DFT results

## Ni₃Si₄ (space group R3̄m), point defect Sn_Si (6-fold site), 1 in 16
DFT-HSE06 results
substitution energy: 0.28 eV

## Sc₂Ni₂O₇ (space group Fd3̄m), point defect Pd_Ni, 1 in 8
DFT-HSE06 results
remark: doubtful: two programs disagree under PBEsol
substitution energy: 1.24 eV

## low-temperature orthorhombic La₂CuO₄, point defect Sr_La, 1 in 8
DFT-r2SCAN results
remark: doubtful: a missing or small moment may come from starting with too little spin, or none
substitution energy: 2.06 eV

## Cd₂Hg₄Se₃Te₃ (space group Cm), point defect In_Hg (next to 2 Se and 2 Te), 1 in 12
SevenNet-0 (machine-learned potential) results
substitution energy: -0.68 eV

## L12 AuCu₃ (space group Pm3̄m), point defect Ni_Cu, 1 in 24
DFT-HSE06 results
substitution energy: 0.31 eV

## Mg₈YAg₄ (space group C2/m), point defect Zn_Mg (12-fold site), 1 in 16
rev-vdW-DF2 results
remark: doubtful: it includes the strain energy of another functional's geometry
substitution energy: -0.11 eV

## Ba₂Mg₄Sn₃Sb (space group P4̄m2), point defect Si_Sb, 1 in 4
DFT-PBEsol results
substitution energy: 0.97 eV

## C14 HfFe2 (space group P63/mmc), Sc substituting for Hf, 1 in 12
PET-OMat-S (machine-learned potential) results
substitution energy: 0.16 eV

## NbRh (space group P2/m), Ti substituting for Nb (site 1 of 2), 1 in 12
DFT-HSE06 results
remark: doubtful: the cell isn't fully relaxed
substitution energy: -1.29 eV

## Ru₂Si (space group Pnma), point defect Mn_Ru (site 2 of 2), 1 in 16
PET-OMat-S (machine-learned potential) results
substitution energy: 0.12 eV

## Sr2Pd5P2 (space group P4/mmm), Ca substituting for Sr (16-fold site), 1 in 8
PET-OMat-S (machine-learned potential) results
substitution energy: -0.23 eV

## Zn₂SSe (space group Cm), point defect Cl_S (site 1 of 3), 1 in 9
DFT-PBEsol results
remark: doubtful
substitution energy: 1.52 eV

## YTa2N4 (space group Cmcm), B substituting for N (next to 3 Ta and 2 Y), 1 in 24
DFT-PBEsol results
substitution energy: 3.82 eV

## Al₆PAs₅ (space group C222), point defect Te_As (site 1 of 3), 1 in 10
DFT-r2SCAN results
substitution energy: 1.46 eV

## thortveitite-type Sc₂Ge₂O₇ (space group C2/m), point defect W_Ge, 1 in 6
DFT-HSE06 results
remark: doubtful: two programs disagree under PBEsol
substitution energy: 1.35 eV

## 2H delafossite CuAlO₂, point defect P_Al, 1 in 8
vdW-DF3-opt2 results
remark: doubtful: it includes the strain energy of another functional's geometry
substitution energy: 6.89 eV

## ZrNiSi (space group P4/nmm), Pt substituting for Ni, 1 in 8
DFT-HSE06 results
substitution energy: -0.64 eV

## Sr₂GeO₄ (space group P2₁/c), point defect Pd_Ge, 1 in 4
DFT-r2SCAN results
remark: doubtful: this method may have relaxed the cell to another structure than the given one
substitution energy: 6.69 eV

## Ti2TaSi6 (space group C222), V substituting for Ta, 1 in 4
SevenNet-l3i5 (machine-learned potential) results
substitution energy: 0.16 eV

## Mg₇Sc (space group Fm3̄m), point defect Hf_Sc, 1 in 8
optPBE-vdW results
remark: doubtful: it includes the strain energy of another functional's geometry
substitution energy: 0.67 eV

## In₂SnGeTe₄ (space group P2/m), point defect Si_Ge, 1 in 4
DFT-HSE06 results
substitution energy: 0.68 eV

## Ta₄V₃Rh (space group P4/mmm), point defect Mo_V (site 3 of 3), 1 in 12
DFT-HSE06 results
substitution energy: -0.48 eV

## Ba₂Ag₅BiS₆ (space group C2/m), point defect P_S (next to 1 Ag, 3 Ba and 2 Bi), 1 in 18
PBEsol+D3(BJ) results
remark: doubtful: it includes the strain energy of another functional's geometry
substitution energy: 2.57 eV

## Rb2ZrCl4Br2 (space group C2/m), In substituting for Zr, 1 in 4
DFT-r2SCAN results
substitution energy: 5.77 eV

## Al6Ge5 (space group R-3c), Ag substituting for Al, 1 in 24
DFT-HSE06 results
remark: doubtful
substitution energy: 1.36 eV

## Ca₂Ag₄ZnGa₃ (space group C222), point defect Ge_Ga (4-fold site), 1 in 9
DFT (LDA) results
remark: doubtful: it includes the strain energy of another functional's geometry
substitution energy: 0.20 eV

## chalcopyrite ZnSnAs2 (space group I-42d), Re on the Sn site, 1 in 8
DFT-HSE06 results
remark: doubtful: it includes the strain energy of another functional's geometry
substitution energy: 2.63 eV

## InGa₂Al₃Sb₆ (space group Pm), point defect Tl_Ga (site 1 of 2), 1 in 8
SG4 results
remark: doubtful: it includes the strain energy of another functional's geometry
substitution energy: 0.68 eV

## wolframite-type InVO₄, point defect Ge_In, 1 in 4
r2SCAN+D3(BJ) results
substitution energy: 0.88 eV

## CuGe2As3 (space group Cc), Si substituting for Ge (site 1 of 2), 1 in 12
r2SCAN+D3(BJ)-ATM results
substitution energy: -0.10 eV

## Ca₂CoC (space group I4̄2d), point defect Ti_Ca, 1 in 12
r2SCAN+SOC results
remark: doubtful: it includes the strain energy of another functional's geometry
substitution energy: 0.51 eV

## PdNi₂Sn (space group P4/mmm), point defect Cd_Pd, 1 in 8
PET-OMAD-S (machine-learned potential) results
substitution energy: 1.15 eV